## K2NaIrO6 in #225
r2SCAN meta-GGA results
computed band gap Eg: 0.5 eV

## SmAuAl in #62
r2SCAN meta-GGA results
reflectivity for light of wavelength 450 nm: 42 %
reflectivity for light of wavelength 550 nm: 51 %
reflectivity for light of wavelength 633 nm: 56 %
reflectivity for light of wavelength 650 nm: 57 %

## Ag14AuGa in #38
r2SCAN meta-GGA results
4d orbital population per Ag atom (occupied states): 9.9
Ag 4d-band center vs. EF (occupied states): -4.82 eV
5d orbital population per Au atom (occupied states): 9.8
Au 5d-band center vs. EF (occupied states): -4.63 eV
4s orbital population per Ga atom (occupied states): 1.5
Ga 4s-band center vs. EF (occupied states): -6.38 eV

## HfIr3Ga2 in #123
r2SCAN meta-GGA results
plasma frequency: 5.64 eV
RMS Fermi velocity: 9.11 ×10⁵ m/s
bulk resistivity × electron mean free path: 14.8 ×10⁻¹⁶ Ω m²
lowest plasma frequency ωp: 5.54 eV
maximum plasma energy ħω_p: 5.83 eV
ρλ product along the best axis: 14.3 ×10⁻¹⁶ Ω m²

## RhGa4Al in #140
r2SCAN meta-GGA results
average Bader volume per Rh atom: 22.2 Å^3
average Bader volume per Ga atom: 17.1 Å^3
average Bader volume per Al atom: 8.2 Å^3

## Ag2Rh3O8 in #12
r2SCAN meta-GGA results
atomic volume: 12 Å³ per atom

## NaMnBr3 in Ama2
HSE06 hybrid DFT results
computed minimum direct band gap: 4.89 eV

## Hg3USe2Cl6 in #12
r²SCAN+rVV10 results
average electron effective mass: 1.00 m_0

## Sr2Pt3ZnGe4 in #115
r2SCAN meta-GGA results
computed band gap Eg: 0.0 eV

## CsRbNbI6 in #5
r²SCAN+rVV10 results
effective density of states in the valence band at 300 K: 2.6e+20 cm⁻³
E(VB) − E(VB−1) in the spin channel of the valence-band maximum: 0.65 eV
energy offset to the valence-band maximum of the other spin channel: 0.68 eV

## LuMn6Ge6 in #191
r2SCAN meta-GGA results
CIELAB lightness L*: 76
color coordinate a*: 4
CIELAB yellow-blue coordinate b*: 5
C*ab: 6

## Cd2GeI6 in R-3m
r²SCAN+rVV10 results
atomic volume: 36 Å³ per atom